Formula, Space group, Case, Theory, Result, experiment
orthorhombic ordered Mg₀.₅Zn₀.₅O, Pna2₁, -, r2SCAN, calculated density 4.28 g/cc; decomposition energy (negative if stable) 52 meV atom⁻¹; cohesive energy Ec 4.47 eV per atom, -
Sc2SeS2, Fddd, -, r2SCAN, calculated density 3.46 g/cc; decomposition energy (negative if stable) 1 meV atom⁻¹; cohesive energy Ec 5.42 eV per atom, -
rhombohedral Pt₄Ag, R3̄m, -, r2SCAN, calculated density 18.94 g/cc; decomposition energy (negative if stable) 24 meV atom⁻¹; cohesive energy Ec 5.13 eV per atom; N(EF) 1.24 per eV per atom, -
orthorhombic Mn₅Ge, Cmmm, -, r2SCAN, calculated density 6.52 g/cc; decomposition energy (negative if stable) 23 meV atom⁻¹; cohesive energy Ec 3.42 eV per atom; N(EF) 0.56 per eV per atom, -
orthorhombic ordered Mg₀.₅Zn₀.₅S, Pmn2₁, -, r2SCAN+rVV10, calculated density 3.06 g/cc; decomposition energy (negative if stable) 42 meV atom⁻¹; cohesive energy Ec 3.71 eV per atom, -
LaMoN3, C2/c, -, r2SCAN, calculated density 5.63 g/cc; decomposition energy (negative if stable) -9 meV atom⁻¹; cohesive energy Ec 5.88 eV per atom, -
orthorhombic Fe₃Ni₅, Cmmm, -, r2SCAN, calculated density 8.68 g/cc; decomposition energy (negative if stable) 13 meV atom⁻¹; cohesive energy Ec 4.76 eV per atom; N(EF) 0.51 per eV per atom, -
tetragonal Mn₇Pd₉, I4/mmm, -, r2SCAN, calculated density 9.43 g/cc; decomposition energy (negative if stable) -9 meV atom⁻¹; cohesive energy Ec 4.24 eV per atom; N(EF) 0.25 per eV per atom, -
tetragonal NaIn₂Ga, P4/mmm, -, PBEsol, calculated density 5.90 g/cc; decomposition energy (negative if stable) 74 meV atom⁻¹; N(EF) 0.46 per eV per atom, -
AgPO4, C2/c, -, r2SCAN+rVV10, calculated density 4.26 g/cc; decomposition energy (negative if stable) 46 meV atom⁻¹; cohesive energy Ec 4.42 eV per atom, -
cubic MnFeGa₂, Fm3̄m, no spin, r2SCAN, calculated density 8.75 g/cc; cohesive energy Ec 3.07 eV per atom; N(EF) 1.974 per eV per atom, -
orthorhombic Mg₃Bi₂O, Cmcm, -, r2SCAN+rVV10, calculated density 6.53 g/cc; decomposition energy (negative if stable) 152 meV atom⁻¹; cohesive energy Ec 3.26 eV per atom; N(EF) 0.16 per eV per atom, -
orthorhombic TaTe₅, Cmcm, -, optB86b-vdW, calculated density 7.39 g/cc; decomposition energy (negative if stable) 62 meV atom⁻¹; N(EF) 0.51 per eV per atom, -
triclinic MoTe₄Br, P1̄, -, r2SCAN+rVV10, calculated density 6.22 g/cc; decomposition energy (negative if stable) -12 meV atom⁻¹; cohesive energy Ec 3.20 eV per atom, -
orthorhombic WReCoB₂, Imm2, -, r2SCAN, calculated density 15.01 g/cc; decomposition energy (negative if stable) 10 meV atom⁻¹; cohesive energy Ec 6.88 eV per atom; N(EF) 0.44 per eV per atom, -
trigonal Cu₂MnSe₄, P3̄m1, -, r2SCAN, calculated density 5.66 g/cc; decomposition energy (negative if stable) -8 meV atom⁻¹; cohesive energy Ec 3.44 eV per atom; N(EF) 0.53 per eV per atom, -
orthorhombic InAsSe₃, Cmc2₁, -, r2SCAN+rVV10, calculated density 5.74 g/cc; decomposition energy (negative if stable) 4 meV atom⁻¹; cohesive energy Ec 3.16 eV per atom, -
A15 Mo₃Ge, -, -, r2SCAN, calculated density 9.96 g/cc; decomposition energy (negative if stable) -86 meV atom⁻¹; cohesive energy Ec 5.34 eV per atom; N(EF) 0.46 per eV per atom, density 9.7 g/cm³ (cubic)
rhombohedral NaZr₂AsTe₂, R3̄m, -, r2SCAN, calculated density 5.87 g/cc; decomposition energy (negative if stable) -44 meV atom⁻¹; cohesive energy Ec 4.55 eV per atom; N(EF) 0.31 per eV per atom, -
RuRh7, Fm-3m, -, r2SCAN, calculated density 12.46 g/cc; decomposition energy (negative if stable) 23 meV atom⁻¹; cohesive energy Ec 5.53 eV per atom; N(EF) 1.26 per eV per atom, -
cubic ordered In₀.₇₅Ga₀.₂₅P, P4̄3m, -, r2SCAN+rVV10, calculated density 4.64 g/cc; decomposition energy (negative if stable) 18 meV atom⁻¹; cohesive energy Ec 3.52 eV per atom, -
NiAs-type BeTe, P63/mmc, -, r2SCAN, calculated density 5.84 g/cc; decomposition energy (negative if stable) 561 meV atom⁻¹; N(EF) 0.11 per eV per atom, "BeTe (zincblende, F-43m): density 5.09 g/cm³ (calculated (X-ray) density)"
Hf2Co21B6, Fm-3m, -, r2SCAN, calculated density 9.45 g/cc; decomposition energy (negative if stable) 44 meV atom⁻¹; cohesive energy Ec 5.36 eV per atom; N(EF) 0.95 per eV per atom, -
tetragonal CaPr₂, I4/mmm, -, r2SCAN, calculated density 4.64 g/cc; decomposition energy (negative if stable) 28 meV atom⁻¹; N(EF) 1.16 per eV per atom, -